First-principles data

Te-doped polar orthorhombic ZrO2 (Pca2₁) with Te on 12.5% of cation sites, stress-free, one quasi-random Zr28Te4O64 cell, uniform polarization reversal through the tetragonal structure
functional: r2SCAN+rVV10
remark: the tetragonal structure is distorted
mean anion displacement relative to the cations: 0.535 angstrom
average effective charge carried by an anion during switching: -1.77 e

aqueous-phase reaction [Cd(H2O)7]²⁺ + C6H5N3 → [Cd(C6H5N3)(H2O)5]²⁺ + 2 H2O, ligand, in any protonation state: benzotriazole
functional: ωB97M-V/SMD//B3LYP-D4 with no outer waters
remark: this method missed its lab check; the method's mean absolute error on like measurements is 8.1 log units
log10 of the complex formation constant at 25 °C: 0.7
standard Gibbs energy of reaction (Δ_rG°) at 25 °C: -4.0 kJ/mol

the gas-phase dissociative ionization e⁻ + Ge(SiH3) → Ge + SiH3⁺ + 2 e⁻
functional: PBE0-D3(BJ)//ωB97X-D3(BJ)
remark: not checked against measurements; an atom's spin-orbit lowering may be too small
0 K thermochemical threshold energy: 10.58 eV

clean ruthenium (0001) versus OH-terminated amorphous HfO2 (6.7 OH/nm²), initial uptake of tricarbonyl(trimethylenemethane)ruthenium after the inhibitor butanal (100 Pa; a layer with a one-molecule gap in each cell wherever it stays), precursor at 10 Pa
functional: transition-state theory on r2SCAN+rVV10 (no better than guessing on published processes)
remark: this method missed its lab check on sticking probabilities; first steps on ideal surfaces, not a film's selectivity; one patch of a glass that a learned potential made; the limits are for a further step that takes 1 s or no time; this approach missed its lab check on selectivity; uptake on HfO2 is rough; uptake on Ru(0001) is rough
log10 uptake-rate ratio, Ru(0001) over HfO2, at 150 °C (lower bound): 9.7
log10 uptake-rate ratio, Ru(0001) over HfO2, at 250 °C (lower bound): 8.4
log10 uptake-rate ratio, Ru(0001) over HfO2, at 350 °C (lower bound): 7.4
upper limit of log10 of the uptake rate on Ru(0001) over that on HfO2 at 150 °C: 11.4
upper limit of log10 of the uptake rate on Ru(0001) over that on HfO2 at 250 °C: 11.3
upper limit of log10 of the uptake rate on Ru(0001) over that on HfO2 at 350 °C: 9.7

CCHCHCHC adsorbed on the Ir(111) surface
functional: rev-vdW-DF2
shortest C-Ir distance (adsorbate C, surface Ir): 1.99 angstrom
length of the longest C-C bond within the adsorbed species: 1.42 angstrom
adsorbate C–H bond length: 1.09 angstrom

orthorhombic VYB4 in Pbam, r2SCAN structure, axes c < a < b
functional: GGA-PBEsol
average Fermi velocity: 2.82 ×10⁵ m/s

Al substituting for one Mo atom at a depth of 1.1 Å in Si-terminated tetragonal MoSi2(112)
functional: RPBE on rescaled rev-vdW-DF2 geometries
remark: the same calculation in rev-vdW-DF2 missed its lab check on pure metals
substitutional formation energy E_form (Al supplied by solid aluminum, Mo removed to solid molybdenum): 2.55 eV
impurity segregation energy, E(this site) − E(same site type 5.0 Å deep): -0.23 eV

hcp cobalt, molybdenum substitutional
functional: GGA-PBEsol
remark: the same calculation in RPBE missed its lab check
relaxation volume ΔV_rel: 3.0 Å^3
strain derivative of the formation energy under tensile biaxial strain in the (001) plane: -86 meV/%
slope of defect formation energy vs. axial tensile strain, uniaxial stress in the [100] direction: -25 meV/%

amorphous-phase Al2O3, reaction Al-O + NH3 → Al-NH2 + H-O of one molecule with one Al-O bond, at one 1.88 Å bond picked for a low transition state, with the attacked Al bonded to 5 O, and the leaving O to 3 Al at angles of 94° and 131° to the bond
functional: PBE0-D3(BJ) on r2SCAN+rVV10 geometries
remark: a learned potential made the glass
calculated electronic gap of the cell at k = 0 before the gas molecule enters: 6.23 eV
calculated reactant-state energy gap of the cell at the Gamma point (molecule alongside): 6.19 eV

non-crystalline In–Ga–Zn oxide with [In]:[Ga]:[Zn] = 2:1:1, In atom (neighbours O at 2.19, 2.20, 2.21, 2.21, 2.23 and 2.29 Å; nearest metal Zn at 3.25 Å; 3.28 Å from the defect) at interstitial H (charge 0; as H on metal; nearest metals Zn at 1.8 Å, Zn at 1.9 Å, In at 2.0 Å, Zn at 2.4 Å and Ga at 3.2 Å)
functional: LAK on r2SCAN geometries
remark: a learned potential made the glass; the isotropic part lacks core polarization; this form is never the stable one in HSE06
isotropic hyperfine interaction with the indium-115 nucleus: -41.7 MHz
¹¹⁵In A-tensor principal value (smallest by absolute value): -41.0 MHz
principal value of A(¹¹⁵In) with the second-largest magnitude: -41.6 MHz
strongest principal hyperfine coupling to the indium-115 nucleus: -42.5 MHz

bare monoclinic HfO2(001), surface O atom (bonded to 4 Hf; 2.8 Å below the adsorbate-free surface's top heavy atom) beside reacted H2O (split into OH (on Hf) and H (on O)), coverage 0.95 per nm²
functional: PBEsol ΔSCF on r2SCAN+rVV10 geometries
remark: its lab check passed, but had no case like this; the surface is metastable, as it has a lower form; other products may be lower
oxygen 1s ionisation energy referred to the adsorbate-free surface's vacuum level after calibration against a single measured line: 536.40 eV
O 1s core-level shift with respect to the substrate line: 0.22 eV

Ru(0001) (clean surface), H2 adsorbed, 1.01 nm² cell, gas at 10 Pa
functional: transition-state theory on r2SCAN+rVV10
remark: the adsorbed molecule has a nearly broken bond
log10 of the equilibrium site occupancy (fraction of sites) by the intact molecule at 250 °C, neglecting reactions: -3.3

Cu in Fm-3m, A step (close-packed, with a square microfacet) on the (111) surface, unreconstructed, one layer high, from the vicinal (557) surface with terraces 12.4 Å wide, mean over the Cu atoms with 9 neighbours within 3.03 Å
functional: GGA-PBEsol
displacement Δz from the ideal bulk site along the outward normal of the vicinal surface: -0.05 angstrom
average bond length change relative to bulk: -0.7 %
mean energy of the filled d states (E_F set to zero): -2.60 eV

InGaZnO4 with an amorphous structure, Zn atom (bonded to 5 O; 3.88 Å from the defect) at interstitial H (charge -1; as H on metal; nearest metals Zn at 1.6 Å, Zn at 1.8 Å, In at 2.7 Å, In at 2.7 Å and Zn at 3.2 Å)
functional: LAK on r2SCAN geometries
remark: such values missed their lab check; a learned potential made the glass; usually not the lowest form at this charge; includes a lasting rearrangement of the glass
⁶⁷Zn quadrupole coupling constant (C_Q): 22.1 MHz

orthorhombic RuLu3 in Pnma, r2SCAN structure, axes c < a < b
functional: HSE06 + Boltzmann transport with a constant mean free path
remark: the same calculation in r2SCAN missed its lab check
ordinary R_H at 295 K (H ∥ a, low-field limit, negative if electron-like): -7.07 ×10⁻¹⁰ m³/C
ordinary Hall effect (OHE) coefficient in a weak b-axis magnetic field at 295 K (negative for electrons): -20.9 ×10⁻¹⁰ m³/C
295 K low-field ordinary Hall coefficient (B along c, electrons negative, holes positive): -3.82 ×10⁻¹⁰ m³/C
direction-averaged ordinary low-field Hall coefficient R_H at 295 K (negative for electrons): -10.6 ×10⁻¹⁰ m³/C

bare TiN(100), ordered monolayer of the phosphonic acid C8H19O3P (R-PO(OH)2 → RPO3H* + ½ H2, R = octyl), 3.74 molecules per nm², 1 per cell
functional: optB88-vdW on rev-vdW-DF2 geometries
remark: not checked against measurements; noisy by about 0.05 eV
substrate work function before coating: 3.20 eV